Formula & Symmetry & System & Method & Remark & ¹⁹⁹Hg principal hyperfine constant A$_1$ (smallest in magnitude) [MHz] & Hg-199 hyperfine principal value with the intermediate modulus [MHz] & Principal ¹⁹⁹Hg hyperfine coupling largest in magnitude [MHz] \\
\hline
rutile germanium(IV) oxide & P4$_2$/mnm & mercury at the germanium position (Hg$_\text{Ge}$), charge -1, spin 1/2, about D2h symmetry, nucleus: Hg with 6 O at 2.09 to 2.15 Å, part of the defect and with the most spin & HSE & the isotropic part lacks core polarization & -1311 & -1312 & -1867 \\